formula & case & method & remark & result \\
\hline
the reaction H2O* → OH* + H* on Ru(10-15) precovered with 1.8 acac per nm² & 1.69 nm² cell, acac: acetylacetonate & rev-vdW-DF2 & the barrier may be far too high, as the path may not begin at the reactant's lowest pose & O-H distance in the transition state (breaking bond) 1.50 Å; magnitude of the transition state's imaginary frequency (rigid slab) 909 cm-1; net Bader charge on the adsorbate in the transition state -0.33 e; zero-point correction to the forward barrier -0.24 eV \\
Langmuir–Hinshelwood step HCOOH* + Cl* → HCOO* + HCl* on the (110) surface of Mo precovered with 8.0 Cl per nm² & periodic surface cell of 1.12 square nanometres & rev-vdW-DF2 & the barrier may be far too high, as the path may not begin at the reactant's lowest pose; the layer rearranges into a higher form than its reference, and a lower one may exist & O-H distance in the transition state (breaking bond) 1.32 Å; H-Cl distance in the transition state (forming bond) 1.46 Å; magnitude of the transition state's imaginary frequency (rigid slab) 95 cm-1; net Bader charge on the adsorbate in the transition state -0.73 e; zero-point correction to the forward barrier -0.14 eV \\